compound; symmetry; case; theory; remark; calculated energy gap [eV]; expt.
YNiAl2; Cmcm; -; HISS; -; 0.00; -
Cd2Zn3S2Se3; Imm2; -0.75% uniaxial strain along [010]; HSE06 hybrid DFT; -; 2.02; -
Cd3Zn2Se2Te3; #160; -; HISS; -; 1.56; -
ZnTaVO6; #1; -; HLE16; -; 2.30; -
Li2HgPbO4; #121; -; GW (G0W0@HSE06); -; 1.98; -
AlBNP; Pmm2; +2.4% uniaxial strain along [001], other dimensions held; OFR2; -; 0.00; -
Rh3CuTi4; #123; -; rev-vdW-DF2; -; 0.00; -
NaTlAg2Te2; #164; -; DFT-LDA; doubtful: the gap is so narrow that the bands may be crossed or inverted; 0.10; -
In6Bi2SbTe2Se; #8; -; DFT-LDA; -; 0.00; -
MgCdZn2S4; I-42m; +1.5% uniaxial strain along [110], other dimensions held; HSE06 hybrid DFT; -; 3.13; -
SrRh2GeAs; #42; -; DFT-LDA; -; 0.00; -
La2CuGaAl6; #99; -; HISS; -; 0.00; -
Ba2SrCaS4; P2/m; -; GW (G0W0@r2SCAN); -; 3.78; -
Cd4SnS5; #44; -; DD-r2SCANH; -; 2.35; -
Ag2Te; P212121; -; B3LYP; -; 0.78; Ag2Te (P21/c): band gap 0.06 eV
Rb2CsKAg4S4; #12; under biaxial strain of +2% in the (100) plane; HSE06 hybrid DFT; -; 1.36; -